Computed values

amorphous SiO2 with 4.1×10¹⁴ OH/cm², bis(ethylcyclopentadienyl)ruthenium adsorbed on a full inhibitor layer of butanoic acid (bound by nPrCOOH + OH* → C4H7O2* + H2O; 3.4 per nm²), 1.45 nm² periodic slab model | r2SCAN+rVV10 (remark: one patch of a glass that a learned potential made; the slab has a lower form) | shortest distance from the molecule's H to the surface's O 2.49 Å | height of the precursor's Ru above the undisturbed layer's top heavy atom -0.2 Å | net Bader charge of the adsorbed molecule 0.02 e